DFT results

| Crystal | Case | Method | Remark | Segregation energy from a substitutional site in bulk Rh (negative if bound) (most stable site) [eV] |
|---|---|---|---|---|
| F solute at the Σ9(221)[1-10] STGB in fcc Rh | 1 solute atom per 0.87 nm² | DFT-r2SCAN | this method missed its lab check | -1.23 |